CuFeO (P4/nmm, tetragonal) / PBEsol (remark: not the ground state) / ρ 7.317 g/cm³